1. tetragonal RhCu3Al4 [P4/mmm]: rMS-RPBEl calculated E_gap 0.00 eV
2. tetragonal Ge2Sn2STe3 [P4mm]: DFT (r2SCAN) (remark: doubtful) extinction coefficient at 589 nm 4.426